Q: What does r2SCAN+U give for Fe2PO4Cl in #15?
A: The shear modulus of elasticity is 28.8 GPa, the Young modulus is 78.3 GPa, the Poisson's ratio ν is 0.36, the ρ is 3.67 g/cm^3, the incompressibility K is 91.4 GPa and the universal anisotropy index A^U is 0.75.

Task: estimate the DFT-r2SCAN result for MgFeSn2 intermetallic in #63.
Answer: shear modulus of elasticity 30.7 GPa, Young modulus 79.2 GPa, Poisson's ratio ν 0.29, ρ 6.56 g/cm^3, incompressibility K 61.4 GPa and universal anisotropy index A^U 1.8

Q: What does DFT-r2SCAN give for LaPd2Au4 intermetallic in #139?
A: The shear modulus of elasticity is 35.4 GPa, the Young modulus is 97.3 GPa, the Poisson's ratio ν is 0.38, the ρ is 14.1 g/cm^3, the incompressibility K is 130 GPa and the universal anisotropy index A^U is 0.89.

Q: What does DFT-r2SCAN give for the lanthanum nickel zinc germanide La2Ni4ZnGe3 in #115?
A: The shear modulus of elasticity is 38.0 GPa, the Young modulus is 103 GPa, the Poisson's ratio ν is 0.35, the ρ is 7.76 g/cm^3, the incompressibility K is 117 GPa and the universal anisotropy index A^U is 1.3.

Task: estimate the DFT-r2SCAN result for Pt8SiB2 in C2/m.
Answer: shear modulus of elasticity 45.2 GPa, Young modulus 127 GPa, Poisson's ratio ν 0.40, ρ 17.1 g/cm^3, incompressibility K 197 GPa and universal anisotropy index A^U 7.2

Task: estimate the DFT-r2SCAN result for NaK3P2O6F2 in #164.
Answer: shear modulus of elasticity 17.5 GPa, Young modulus 45.5 GPa, Poisson's ratio ν 0.30, ρ 2.67 g/cm^3, incompressibility K 37.7 GPa and universal anisotropy index A^U 1.9

Task: estimate the DFT-r2SCAN result for the lanthanum rhodium oxide LaRh2O6 in #162.
Answer: shear modulus of elasticity 46.5 GPa, Young modulus 126 GPa, Poisson's ratio ν 0.36, ρ 6.10 g/cm^3, incompressibility K 144 GPa and universal anisotropy index A^U 0.72

Task: estimate the DFT-r2SCAN result for Sr2Au7Zn12 in P-6.
Answer: shear modulus of elasticity 21.9 GPa, Young modulus 60.6 GPa, Poisson's ratio ν 0.38, ρ 10.3 g/cm^3, incompressibility K 85.4 GPa and universal anisotropy index A^U 0.29